Calculated properties

Formula, Space group, Case, measured, Theory, Result
Ba2TiPbO6, "P4/mmm, tetragonal", -, -, GGA-PBE, formation enthalpy -2.37 eV/atom
wurtzite MgO, "P63mc, hexagonal", -, "MgO (periclase, Fm-3m): bulk modulus 162.2 GPa", PET-OMat-S (machine-learned potential), bulk elastic modulus 111 GPa
ordered Ge1.5Si1.5N4, "Cc, monoclinic", +2% biaxial strain in the (001) plane, -, CHGNet 0.3.0 (machine-learned potential), V/N 12.0 Å3/atom
Sn2Ge5C, "P3m1, trigonal", -, -, GFN1-xTB (tight binding), lowest zone-center optical phonon frequency (negative if imaginary) 30.78 cm⁻¹
Hf4CoIr3Sb4, "P-43m, cubic", -, -, LAK, V/N 20.7 Å3/atom
Ba3Hf2TiO9, "P-3m1, trigonal", -, -, PW91, V/N 14.2 Å3/atom
Al3PAs2, "I-4m2, tetragonal", -0.75% uniaxial strain along [100], -, GGA-PBE, theoretical minimum direct energy gap 1.817 eV
Ca3BN3, "P4/mmm, tetragonal", +1.5% uniaxial strain along [100], -, GGA-PBEsol, me* 0.35 m_e